## SnP3 (space group R-3m)
isotropic Eliashberg theory in PBEsol results
superconducting temperature by isotropic Eliashberg theory: 0.4 K

## KCaBiF$_{6}$ (space group P$\bar{6}$, No. 174)
self-consistent phonons (a learned potential corrected by PBEsol, on DFT's structure as the potential relaxed it when warm) results
vibrational free energy at 300 K by SCPH in a potential corrected to PBEsol: -3.4 meV per atom
volume at 300 K by SCPH in a potential corrected to PBEsol: 14.07 Å³ per atom
anharmonicity σ at 300 K by SCPH as relaxed by a learned potential corrected to PBEsol: 0.33

## HgIn$_{2}$Se$_{2}$ (space group R$\bar{3}$m, No. 166)
r2SCAN+rVV10 results
density: 6.35 g/cm³
cohesive energy: 2.72 eV/atom

## AuCrGeS$_{4}$ (space group P2/m, No. 10)
DFT (r2SCAN) results
density-of-states mass of the electrons: 1.13 mₑ
electron mass in the lightest direction: 0.65 mₑ
electron mass in the heaviest direction: 1.31 mₑ
electrons' distance to the next band at their edge: 0.44 eV
density-of-states mass of the holes: 0.88 mₑ
hole mass in the lightest direction: 0.37 mₑ